hydroxylated α-cristobalite SiO2(101) (single silanols, 4.9 OH/nm²), band of the Zn-O stretch of O bonded to Hf and Zn (one mode per cell) at the reacting site after the step Zn-O-H* + Hf(NMe2)4 → Zn-O-Hf(NMe2)3* + HNMe2 (earlier: ZnMe2 binds at O-H and loses Me as CH4, then H2O replaces the grafted group's Me with OH, releasing CH4), computational cell 1.6 nm² in area by r2SCAN+rVV10 (remark: such values missed their lab check in r2SCAN+rVV10; the product may have lower forms) => ν̃_harm 454 1/cm, ν̃_harm with H replaced by ²H 447 1/cm
Ta(NtBu)(NEt2)3 adsorbed on chlorinated monoclinic HfO2(-111), with 2.3 terminal Cl and 6.9 bridging Cl per nm², intact molecule, surface coverage 0.57 nm^-2 by ωB97M-V//r2SCAN+rVV10 (remark: not checked against measurements) => electronic adsorption energy ΔE_ads, exothermic negative -1.15 eV